At the RPBE level, a (0001)-oriented surface of In3Te2 (P-3m1, #164) shows a CO adsorption energy using the revised PBE functional of Hammer, Hansen and Nørskov of -0.01 eV, a COOH adsorption energy using the revised PBE functional of Hammer, Hansen and Nørskov of 0.88 eV and an E_ads(CO) − E_ads(COOH) (RPBE) of -0.89 eV.
According to HSEsol, Ba12Zn12PdZrS28 (I4/m) has a calculated direct band gap of 1.18 eV, a calculated E_gap with SO coupling of 1.14 eV, a D_calc of 4.61 g/cm³ and a decomposition energy (negative if stable) of 33 meV per atom.
At the r2SCAN+rVV10 level, the (201) surface of Mg2InO2(BO3) (Pbam) (remark: may be polar) shows an E_surf of 1.44 J m-2.
According to PBEsol, Mn2Ce2C3 (C2/m, #12) has a formation energy per atom of -0.30 eV/atom.
According to r2SCAN, the (201) surface of CdSnO2(OH)2 (Cm) (remark: may be polar) has an E_surf of 0.83 J m-2.
According to r2SCAN, NaTa2N3 (P-3m1) has a modulus of elasticity in shear of 109 GPa and an elastic modulus of 270 GPa.
According to r2SCAN, Hf9Al2Hg2N6 (P-3m1, #164) has a total magnetic moment per atom of 0.00 μB per atom.
According to HSE06, RuBi25O40 (R3, #146) has a calculated VBM–CBM gap of 2.52 eV.